r2SCAN+SOC gives a Zr substitutional on Hf in tetragonal HfTiNi2Ge4 (#99) (substituted fraction x = 1/4) a DOS within ~0.4 eV of EF of 0.642 states/eV per atom.

SevenNet-l3i5 (machine-learned potential) gives monoclinic CaTl2I4 (#12) a formation energy per atom of -1.18 eV/atom.

r2SCAN gives a Si substitutional on Ga in tetragonal Ag2GaAlO4 (#82) (substituted fraction x = 1/4) a lattice parameter along the a axis of 5.059 Å, a length of lattice vector c of 8.126 Å, a mean dopant–neighbour distance over the 4 closest atoms of 1.633 Å and a relative change in mean atomic volume of -0.633 %.

PBEsol gives tetragonal CsKSr2Bi2 (#99) a volume of 46.6 Å³/atom.

PBEsol predicts that the (11-20) facet of hexagonal Hf2CBi (#194) (thickness t = 5.1 Å) has an electron work function of 4.02 eV.

PET-OMAD-S (machine-learned potential) gives tetragonal MgCdHg2S4 (#121) a second-order elastic constant C44 of 24.75 GPa, a ν_VRH of 0.370, a polycrystalline longitudinal sound velocity of 3.763 km s⁻¹, a polycrystalline shear wave velocity of 1.707 km s⁻¹ and a Debye temperature ΘD from the average sound velocity of 197.6 K.

r2SCAN+D3(BJ) gives a sheet of H3CdSI3 (P1) (2 layers) (remark: doubtful) an ionization potential of 5.54 eV.

PBEsol gives MgRuCoGe (F-43m) a lowest zone-center optical phonon frequency (negative if imaginary) of 188.4 cm⁻¹.

HISS predicts that In substituting for Ga in a sheet of GaBNP (1 in 8) has an E_vac − E_CBM of 3.57 eV.

AM05 gives a (100) slab of BaCoSi2 (thickness: approx. 10 Å, indexing: ordered cell) an electron work function of 2.59 eV.

PET-OMat-S (machine-learned potential) gives a neutral Ga vacancy in Sc6NiGa2 (P-62m) (27-atom cell, from the pure elements) a formation enthalpy of 2.39 eV.

PBEsol gives the (001) facet of orthorhombic Sc5Rh6Ga (#71) (thickness t = 6.7 Å) an electron work function of 4.23 eV.

WC gives the (110) facet of tetragonal Cu4As (#87) (thickness t = 4.1 Å) (remark: doubtful: it includes the strain energy of another functional's geometry) a surface energy per unit area of 1.76 J m⁻².

optB86b-vdW gives Cu10Sn3 (P63/m) a DOS within ~0.4 eV of EF of 0.230 states/eV per atom.

rVV10 predicts that Li2SeI6 (R-3) has a formation energy per atom of -0.89 eV/atom.

optPBE-vdW gives cubic Mn2FeAs (#216) a net spin moment of 0.75 Bohr magnetons per atom.